DFT results

Compound & Symmetry & Method & Result \\
\hline
tetragonal Cu$_{4}$In & I4/m & r2SCAN meta-GGA & atomic volume 13 Å^3/atom \\
monoclinic SnF$_{2}$ (stannous fluoride) & C2/c & HSE06+D3 & magnetic moment 0.0 μB per atom \\